First-principles data

With hybrid DFT (HSE06), we obtain for a (11-20)-oriented surface of Ba2PdCuP2 in P-6m2, no. 187 (t_film = 6.2 Å) a calculated bandgap energy of 0.00 eV.